Computed values

1. GaAlAs2:Se (P-4m2, 6.25% of As sites, [Se] = 1.4×10²¹ cm⁻³), ordered alloy supercell, periodic charge-neutral doping, pristine r2SCAN lattice constants, SOC not included: TASK on r²SCAN geometries (remark: not checked against measurements; the sampled k-points may miss some valleys) Fermi energy measured from the bottom of the conduction band 0.568 eV
2. P6_3mc ZnO with a substitutional Ce_Zn concentration of 8.8×10²⁰ cm⁻³ (2.08% of Zn sites), periodic neutral doping, host r2SCAN lattice, single mirror plane at the site, without spin-orbit coupling: LAK on r²SCAN geometries (remark: not checked against measurements; another form is close in energy, and other methods may prefer it; the relaxation didn't fully converge) Fermi energy measured from the bottom of the conduction band in the dopant-free host with as many added electrons and a uniform neutralizing background 1.026 eV
3. MgZnO2:In (Pmc2₁, No. 26) with In substituting for 3.12% of the Zn (6.6×10²⁰ cm⁻³), ordered alloy supercell, periodic charge-neutral doping, pristine r2SCAN lattice constants, SOC not included: LAK on r²SCAN geometries (remark: not checked against measurements) Fermi energy measured from the bottom of the conduction band 0.683 eV
4. In2O3:Sb (Ia-3, [Sb] = 4.8×10²⁰ cm⁻³, 1.56% of In sites), periodically repeated neutral dopants, site with 6 O neighbors, r2SCAN lattice constants of the pristine host, no SOC: LAK on r²SCAN geometries (remark: not checked against measurements; the Fermi level is uncertain) Fermi energy measured from the bottom of the conduction band 1.152 eV